{"formula": "CoAl film grown by thermal ALD from successive Co(CH2CHCH2)(CO)3, AlI3 and H2 exposures, in that order, on Al/Co-terminated CoAl(110)", "case": "doses: 10 Pa for 2 s then 100 Pa for 10 s then 100 Pa for 10 s, with 5 s purges", "xc": "a mean-field microkinetic model on r2SCAN+rVV10//rev-vdW-DF2 (worse than guessing on published processes)", "remark": "this model missed its lab check; growth from the precursor alone may be false; the model has no sink for the precursor's carbon, so any that stays limits growth; the slab's lower magnetic state isn't used; self-limited growth, off the film's composition", "net Al growth per cycle (200 °C) [atoms/nm²]": 0.035}
{"formula": "thermal ALD of CuAl2 on Al/Cu-terminated θ-CuAl2(101) from Cu(hfac)(vtms), then AlI3, then H2", "case": "doses: 10 Pa for 2 s then 100 Pa for 10 s then 100 Pa for 10 s, with 5 s purges, hfac: hexafluoroacetylacetonate, vtms: vinyltrimethylsilane, SiC5H12", "xc": "a mean-field microkinetic model on RPBE//rev-vdW-DF2 (worse than guessing on published processes)", "remark": "this model missed its lab check; the precursor already loosens a ligand as it lands; the model has no sink for the precursor's carbon, so any that stays limits growth; saturation is unsure, as dense layers rebuild the surface; no growth of CuAl2, with solid AlF3 favoured; that may be false, as this functional puts deposition too far uphill", "net Al growth per cycle (300 °C) [atoms/nm²]": -0.053, "net Cu growth per cycle (300 °C) [atoms/nm²]": -0.026}
{"formula": "thermal ALD of Ni2Al3 on Al-terminated Ni2Al3(10-11) from Ni(dmap)2, then AlCl3, then H2", "case": "doses: 10 Pa for 2 s then 100 Pa for 10 s then 100 Pa for 10 s, with 5 s purges, dmap: 1-dimethylamino-2-propoxide", "xc": "a mean-field microkinetic model on rev-vdW-DF2 (worse than guessing on published processes)", "remark": "this model missed its lab check; growth from the precursor alone may be false; the precursor already loosens a ligand as it lands; the model has no sink for the precursor's carbon, so any that stays limits growth; saturation is unsure, as dense layers rebuild the surface; no growth of Ni2Al3, with solid Al2O3 favoured; that may be false, as this functional puts deposition too far uphill", "net Al growth per cycle (100 °C) [atoms/nm²]": 0.00, "net Ni growth per cycle (100 °C) [atoms/nm²]": 0.00}
{"formula": "thermal ALD of ZrAl3 on Al-terminated D023-ZrAl3(110) from Zr(N(CH3)2)4, then Al(C2H5)3", "case": "doses: 10 Pa for 2 s then 100 Pa for 10 s, with 5 s purges", "xc": "a mean-field microkinetic model on r2SCAN+rVV10//rev-vdW-DF2 (worse than guessing on published processes)", "remark": "this model missed its lab check; growth from the precursor alone may be false; the model has no sink for the precursor's carbon, so any that stays limits growth; saturation is unsure, as dense layers rebuild the surface; no growth of ZrAl3, with solid AlN favoured; that may be false, as this functional puts deposition too far uphill; the co-reactant alone keeps depositing its own metal", "net Al growth per cycle (300 °C) [atoms/nm²]": 0.20, "net Zr growth per cycle (300 °C) [atoms/nm²]": 0.033}
{"formula": "three-step thermal ALD of NiAl with Ni(CO)4, Al(CH3)2Cl and H2 pulses, in that order, on Al-terminated NiAl(100)", "case": "doses: 10 Pa for 2 s then 100 Pa for 10 s then 100 Pa for 10 s, with 5 s purges", "xc": "a mean-field microkinetic model on optB88-vdW//rev-vdW-DF2 (worse than guessing on published processes)", "remark": "this model missed its lab check; growth from the precursor alone may be false; the model has no sink for the precursor's carbon, so any that stays limits growth; saturation is unsure, as dense layers rebuild the surface; unlimited, CVD-like growth from an endless supply of gas, off the film's composition, with solid C favoured", "net Al growth per cycle (300 °C) [atoms/nm²]": 12, "net Ni growth per cycle (300 °C) [atoms/nm²]": 61}
{"formula": "thermal ALD of RuAl on Al/Ru-terminated RuAl(110) from Ru(tmm)(CO)3, then Al(CH3CH(CH2)CH3)3", "case": "doses: 10 Pa for 2 s then 100 Pa for 10 s, with 5 s purges, tmm: trimethylenemethane", "xc": "a mean-field microkinetic model on r2SCAN+rVV10//rev-vdW-DF2 (worse than guessing on published processes)", "remark": "this model missed its lab check; the model has no sink for the precursor's carbon, so any that stays limits growth; the slab's lower magnetic state isn't used; no growth of RuAl, with solid C favoured; that may be false, as this functional puts deposition too far uphill", "net Al growth per cycle (100 °C) [atoms/nm²]": 0.00, "net Ru growth per cycle (100 °C) [atoms/nm²]": 0.00, "net Al growth per cycle (200 °C) [atoms/nm²]": 0.00, "net Ru growth per cycle (200 °C) [atoms/nm²]": 0.00, "net Al growth per cycle (400 °C) [atoms/nm²]": 0.013, "net Ru growth per cycle (400 °C) [atoms/nm²]": 0.00}